chalcopyrite ZnSiAs2 [I-42d], temperature: 300 / Boltzmann equation in PBEsol / PBEsol-BTE ⟨κ_lat⟩ at 300 K: 19.28 W/m·K / smallest eigenvalue of κ_lat (PBEsol, phonon BTE, T = 300 K): 17.52 W/m·K / lattice thermal conductivity anisotropy κ_max/κ_min at 300 K (PBEsol, BTE): 1.15 / mean frequency-normalised phonon broadening at 300 K from Boltzmann transport with the PBEsol functional: 0.52 % / fraction of lattice thermal conductivity due to wave-like tunneling at 300 K from the Boltzmann transport equation with PBEsol: 0.82 % [measured: thermal conductivity 0.14 W/(cm K) (300 K)]
BiAgO2 [P2_1/m, No. 11] / r²SCAN+rVV10 / rigidity modulus: 17 GPa / Young's modulus (Y): 46 GPa